Simulation summary

At the LAK on r2SCAN+rVV10 geometries level, 2H-phase WS2 (P63/mmc) with 1% P-for-S substitution (dopant concentration 3.7×10²⁰ cm⁻³) (periodically doped bulk layered solid, neutral dopants, cell held at the pristine r2SCAN+rVV10 size and shape, no spin-orbit interaction) (remark: not checked against measurements) shows an energy of the conduction valley at 0.25 of the way from K to H relative to the band edge (undoped host) of 0.163 eV and a change on doping in the energy of the conduction valley at 0.25 of the way from K to H relative to the band edge of -0.002 eV.

According to LAK on r2SCAN+rVV10 geometries, 2H-MoSe2 (P63/mmc) substitutionally doped with vanadium to 5.0×10²⁰ cm⁻³ (3.12% of the molybdenum sites) (periodically doped bulk layered solid, neutral dopants, cell held at the pristine r2SCAN+rVV10 size and shape, no spin-orbit interaction) (remark: not checked against measurements) has an energy of the conduction valley at 0.25 of the way from K to H relative to the band edge (undoped host) of 0.172 eV, a change on doping in the energy of the conduction valley at 0.25 of the way from K to H relative to the band edge of -0.015 eV, a depth of the valence valley at K below the valence band edge (undoped host) of 0.315 eV and a change on doping in the depth of the valence valley at K below the valence band edge of -0.053 eV.

At the LAK on r2SCAN+rVV10 geometries level, 2H-MoSe2 (P63/mmc) containing 2.0×10²¹ cm⁻³ substitutional P_Se defects (6.25% of Se sites) (periodically doped bulk layered solid, neutral dopants, cell held at the pristine r2SCAN+rVV10 size and shape, no spin-orbit interaction) (remark: not checked against measurements) shows an energy of the conduction valley at 0.25 of the way from K to H relative to the band edge (undoped host) of 0.172 eV, a change on doping in the energy of the conduction valley at 0.25 of the way from K to H relative to the band edge of -0.046 eV, a depth of the valence valley at K below the valence band edge (undoped host) of 0.315 eV and a change on doping in the depth of the valence valley at K below the valence band edge of 0.322 eV.

At the LAK on r2SCAN+rVV10 geometries level, 2H-phase WS2 (P63/mmc) with 1.56% Br-for-S substitution (dopant concentration 5.7×10²⁰ cm⁻³) (periodically doped bulk layered solid, neutral dopants, cell held at the pristine r2SCAN+rVV10 size and shape, no spin-orbit interaction) (remark: not checked against measurements; its carriers are neither clearly free nor bound) shows an energy of the conduction valley at 0.25 of the way from K to H relative to the band edge (undoped host) of 0.163 eV.

According to LAK on r2SCAN+rVV10 geometries, 2H-phase WS2 (P63/mmc) with 2.08% Br-for-S substitution (dopant concentration 7.7×10²⁰ cm⁻³) (periodically doped bulk layered solid, neutral dopants, cell held at the pristine r2SCAN+rVV10 size and shape, no spin-orbit interaction) (remark: not checked against measurements; its carriers are neither clearly free nor bound) has an energy of the conduction valley at 0.25 of the way from K to H relative to the band edge (undoped host) of 0.163 eV and a change on doping in the energy of the conduction valley at 0.25 of the way from K to H relative to the band edge of 0.102 eV.

According to r2SCAN on r2SCAN+rVV10 geometries, 2H-MoSe2 (P63/mmc) with V on 2% of the Mo sites (3.2×10²⁰ cm⁻³) (bulk layered crystal, periodic array of neutral dopants, at the undoped r2SCAN+rVV10 lattice, no spin-orbit coupling) (remark: not checked against measurements) has an energy of the conduction valley at 0.25 of the way from K to H relative to the band edge (undoped host) of 0.179 eV, a change on doping in the energy of the conduction valley at 0.25 of the way from K to H relative to the band edge of -0.011 eV, a depth of the valence valley at K below the valence band edge (undoped host) of 0.323 eV and a change on doping in the depth of the valence valley at K below the valence band edge of -0.041 eV.

At the HSE06 on r2SCAN+rVV10 geometries level, 2H-WS2 (P63/mmc) with N on 6.25% of the S sites (2.3×10²¹ cm⁻³) (bulk layered crystal, periodic array of neutral dopants, at the undoped r2SCAN+rVV10 lattice, no spin-orbit coupling) (remark: not checked against measurements; its carriers are neither clearly free nor bound) shows an energy of the conduction valley at 0.25 of the way from K to H relative to the band edge (undoped host) of 0.126 eV and a change on doping in the energy of the conduction valley at 0.25 of the way from K to H relative to the band edge of -0.287 eV.

At the LAK on r2SCAN+rVV10 geometries level, 2H-phase WS2 (P63/mmc) with 1.56% Cl-for-S substitution (dopant concentration 5.7×10²⁰ cm⁻³) (periodically doped bulk layered solid, neutral dopants, cell held at the pristine r2SCAN+rVV10 size and shape, no spin-orbit interaction) (remark: not checked against measurements; its carriers are neither clearly free nor bound) shows an energy of the conduction valley at 0.25 of the way from K to H relative to the band edge (undoped host) of 0.163 eV.

According to r2SCAN on r2SCAN+rVV10 geometries, 2H-phase WSe2 (P63/mmc) with 1% As-for-Se substitution (dopant concentration 3.2×10²⁰ cm⁻³) (periodically doped bulk layered solid, neutral dopants, cell held at the pristine r2SCAN+rVV10 size and shape, no spin-orbit interaction) (remark: not checked against measurements) has an energy of the conduction valley at 0.25 of the way from K to H relative to the band edge (undoped host) of 0.255 eV, a change on doping in the energy of the conduction valley at 0.25 of the way from K to H relative to the band edge of -0.002 eV, a depth of the valence valley at K below the valence band edge (undoped host) of 0.225 eV and a change on doping in the depth of the valence valley at K below the valence band edge of -0.014 eV.

According to LAK on r2SCAN+rVV10 geometries, 2H-WS2 (P63/mmc) with Cl on 1% of the S sites (3.7×10²⁰ cm⁻³) (bulk layered crystal, periodic array of neutral dopants, at the undoped r2SCAN+rVV10 lattice, no spin-orbit coupling) (remark: not checked against measurements; its carriers are neither clearly free nor bound) has an energy of the conduction valley at 0.25 of the way from K to H relative to the band edge (undoped host) of 0.163 eV.

According to TASK on r2SCAN+rVV10 geometries, 2H-phase WS2 (P63/mmc) with 3.12% Ta-for-W substitution (dopant concentration 5.7×10²⁰ cm⁻³) (periodically doped bulk layered solid, neutral dopants, cell held at the pristine r2SCAN+rVV10 size and shape, no spin-orbit interaction) (remark: not checked against measurements) has an energy of the conduction valley at 0.25 of the way from K to H relative to the band edge (undoped host) of 0.022 eV and a change on doping in the energy of the conduction valley at 0.25 of the way from K to H relative to the band edge of 0.020 eV.

At the TASK on r2SCAN+rVV10 geometries level, 2H-phase WSe2 (P63/mmc) with 1.56% As-for-Se substitution (dopant concentration 5.0×10²⁰ cm⁻³) (periodically doped bulk layered solid, neutral dopants, cell held at the pristine r2SCAN+rVV10 size and shape, no spin-orbit interaction) (remark: not checked against measurements) shows an energy of the conduction valley at 0.25 of the way from K to H relative to the band edge (undoped host) of 0.096 eV, a change on doping in the energy of the conduction valley at 0.25 of the way from K to H relative to the band edge of 0.000 eV, a depth of the valence valley at K below the valence band edge (undoped host) of 0.222 eV and a change on doping in the depth of the valence valley at K below the valence band edge of -0.025 eV.

According to LAK on r2SCAN+rVV10 geometries, 2H-phase WS2 (P63/mmc) with 2% Ta-for-W substitution (dopant concentration 3.7×10²⁰ cm⁻³) (periodically doped bulk layered solid, neutral dopants, cell held at the pristine r2SCAN+rVV10 size and shape, no spin-orbit interaction) (remark: not checked against measurements) has an energy of the conduction valley at 0.25 of the way from K to H relative to the band edge (undoped host) of 0.163 eV and a change on doping in the energy of the conduction valley at 0.25 of the way from K to H relative to the band edge of 0.007 eV.

At the LAK on r2SCAN+rVV10 geometries level, 2H-phase WSe2 (P63/mmc) with 2.08% N-for-Se substitution (dopant concentration 6.7×10²⁰ cm⁻³) (periodically doped bulk layered solid, neutral dopants, cell held at the pristine r2SCAN+rVV10 size and shape, no spin-orbit interaction) (remark: not checked against measurements; its carriers are neither clearly free nor bound) shows an energy of the conduction valley at 0.25 of the way from K to H relative to the band edge (undoped host) of 0.263 eV, a change on doping in the energy of the conduction valley at 0.25 of the way from K to H relative to the band edge of -0.107 eV and a depth of the valence valley at K below the valence band edge (undoped host) of 0.222 eV.

At the TASK on r2SCAN+rVV10 geometries level, 2H-WSe2 (P63/mmc) containing 2.0×10²¹ cm⁻³ substitutional Nb_W defects (12.5% of W sites) (periodically doped bulk layered solid, neutral dopants, cell held at the pristine r2SCAN+rVV10 size and shape, no spin-orbit interaction) (remark: not checked against measurements) shows an energy of the conduction valley at 0.25 of the way from K to H relative to the band edge (undoped host) of 0.096 eV, a change on doping in the energy of the conduction valley at 0.25 of the way from K to H relative to the band edge of 0.068 eV, a depth of the valence valley at K below the valence band edge (undoped host) of 0.222 eV and a change on doping in the depth of the valence valley at K below the valence band edge of 0.061 eV.

At the r2SCAN on r2SCAN+rVV10 geometries level, 2H-phase MoSe2 (P63/mmc) with 2.08% P-for-Se substitution (dopant concentration 6.7×10²⁰ cm⁻³) (periodically doped bulk layered solid, neutral dopants, cell held at the pristine r2SCAN+rVV10 size and shape, no spin-orbit interaction) (remark: not checked against measurements) shows an energy of the conduction valley at 0.25 of the way from K to H relative to the band edge (undoped host) of 0.179 eV, a change on doping in the energy of the conduction valley at 0.25 of the way from K to H relative to the band edge of -0.024 eV, a depth of the valence valley at K below the valence band edge (undoped host) of 0.323 eV and a change on doping in the depth of the valence valley at K below the valence band edge of 0.057 eV.